Calculated properties

formula	space group	functional	remark	result	expt.
tetragonal Ti2Fe2Ir2InGa	P-4m2, #115	DFT-r2SCAN	-	colour CIELAB (L*) 74; colour CIELAB (a*) 3; colour CIELAB (b*) -4; colour CIELAB (C*) 5	-
hexagonal Hf6NiP2	P-62m, #189	DFT-r2SCAN	-	width of hyperbolic range 0.00 eV; mean interband ε2 from 800 to 2500 nm 28	-
monoclinic FeTh2Se5	C2/c, #15	DFT-r2SCAN	-	electron effective mass 5.80 electron masses	-
CaLa3Au2	Pmc21	DFT-r2SCAN	-	resistivity times mean free path along worst axis 31.0 ×10⁻¹⁶ Ω m²	-
triclinic Sc13Ni2	P-1, #2	DFT-r2SCAN	-	mean Bader charge (Sc) 0.48 e; mean Bader charge (Ni) -3.09 e	-
monoclinic HfZrFe	C2/m, #12	DFT-r2SCAN	-	states at Fermi level with spin-orbit coupling 0.79 per eV per atom; cohesive energy with spin-orbit coupling 5.39 eV/atom	-
Ca2In2Bi3	C2/m	r2SCAN+rVV10	-	mean Bader charge (Ca) 1.40 e; mean Bader charge (In) 0.29 e; mean Bader charge (Bi) -1.13 e	-
trigonal ZnSnTeO6	P321, #150	DFT-r2SCAN	-	mean Bader basin volume (Zn) 9.2 Å³; mean Bader basin volume (Sn) 9.9 Å³; mean Bader basin volume (Te) 8.4 Å³; mean Bader basin volume (O) 12.7 Å³	-
MoO3	P63/m	r2SCAN shifted to the HSE06 gap	-	refractive index at long wavelengths 2.06; electronic permittivity 4.23; refractive index at 589 nm 2.12; birefringence at long wavelengths 0.139; birefringence at 589 nm 0.145; Abbe number 24	MoO3 (Pnma): refractive index = 2.3, electronic permittivity = 5.31
orthorhombic Sc2AlB2	Cmmm, #65	DFT-r2SCAN	metallic, and in good metals electrons carry most of the heat	bulk over shear modulus 1.08; longitudinal sound speed 9.17 km/s; transverse sound speed 5.90 km/s; mean sound speed 6.48 km/s; Debye temperature 811 K; minimum lattice thermal conductivity 2.1 W/(m K)	-
monoclinic Ba4AuIn	C2/c, #15	DFT-r2SCAN	-	electrons per atom (filled shells, Ba 5p) 6.0; band centre from the Fermi level (filled shells, Ba 5p) -14.52 eV; electrons per atom (filled shells, Au 5d) 9.8; band centre from the Fermi level (filled shells, Au 5d) -4.64 eV; electrons per atom (filled shells, In 5s) 1.7; band centre from the Fermi level (filled shells, In 5s) -4.92 eV	-
orthorhombic Y2RhPt	Pmc21, #26	DFT-r2SCAN	-	states at the Fermi level 0.49 per eV per atom	-